DFT results

2H-NiBaO3, +1.5% isotropic strain within the (10-10) plane | r2SCAN+rVV10 | calculated VBM–CBM gap: 1.6 eV
BaScSiF [P4/nmm], +1.5% biaxial strain in the (100) plane | GW (G0W0 from r2SCAN) | calculated VBM–CBM gap: 1.7 eV
Zn2MgTe3 [P3m1, No. 156] | HSE06 | calculated smallest valence-to-conduction band gap at the same k-point: 2.298 eV
InCdRh [Imma, No. 74] | BEEF-vdW | ΔEf: -0.3 eV/atom
Al4BP5 [R3m, No. 160] | GFN1-xTB (tight binding) | isotropic shear modulus μ (Hill approximation): 37.93 GPa | modulus of elasticity (Hill average): 98.47 GPa | C11: 131.2 GPa | C12: 61.81 GPa | C13: 44.91 GPa | C33: 165.9 GPa
CdAg2SiSSe3 [Cm, No. 8], +2% biaxial strain parallel to (001), zero out-of-plane strain | r²SCAN | lowest optical-branch frequency at the BZ center (negative for an imaginary mode): 33.96 1/cm
Cu2SrBaS2F2 [P4mm, No. 99] | LDA | hole effective mass (harmonic mean over directions): 0.851 m_0
Sn3Si6C [Imm2], +3% biaxial strain in the (001) plane, other dimensions held | TASK | N(E) within ~0.2 eV of EF: 0.136 states/eV per atom
Pt2CaSiGe [I4mm, No. 107] | LAK | atomic volume: 19 Å³/atom
PtRhHfSi [I-4m2, No. 119] | HSE06 | calculated VBM–CBM gap: 0.0 eV
YCsTe2 [P-3m1, No. 164] | r²SCAN | hole effective mass (harmonic mean over directions): 0.380 m_0
ZnCd4Mg2Te7 [R3m, No. 160] | HSE06 | calculated smallest valence-to-conduction band gap at the same k-point: 1.819 eV
ScFrTe2 [P6_3/mmc, No. 194] | SG4 | incompressibility: 32 GPa
TaZnAl2 [I-4m2] | r2SCAN+rVV10 | atomic volume: 15 Å³/atom
Ti3ZnN [P63/mmc] | PET-OMat-S (machine-learned potential) | incompressibility: 129 GPa
Sr6AsN [C2/m, No. 12] | CHGNet 0.3.0 (machine-learned potential) | lowest optical-branch frequency at the BZ center (negative for an imaginary mode): 36.65 1/cm
Ba3SrTa2S9 [P-3m1] | r2SCAN+D3(BJ)-ATM (remark: without LO-TO splitting) | highest optical phonon frequency at Γ: 462 1/cm
V2TiScP2 [I4mm, No. 107] | r2SCAN+SOC | ΔEf: -1.2 eV/atom
SnPt2AlSr [I-4m2, No. 119] | PET-MAD-S 1.6 (machine-learned potential) | incompressibility: 97 GPa
GaAl5N3As3 [P3m1] | PET-OMat-S (machine-learned potential) | C44: 37.07 GPa | ν_VRH: 0.320 | polycrystalline longitudinal elastic wave velocity vl: 5.958 km/s | transverse sound velocity vt of the polycrystalline aggregate: 3.069 km/s | Debye temperature (elastic): 403.9 K
Tl2BaSe4 [Cccm, No. 66] | LDA (remark: doubtful: it includes the strain energy of another functional's geometry) | ΔEf: -0.7 eV/atom
AlGaAsSb [P3m1, No. 156], external pressure of 2 GPa | PBEsol (remark: without LO-TO splitting) | highest optical phonon frequency at Γ: 338 1/cm
InCuSb [Fmmm, No. 69] | SG4 | atomic volume: 20 Å³/atom
Mg2CdS3 [Cc, No. 9] | PET-OMAD-S (machine-learned potential) | ΔEf: -1.2 eV/atom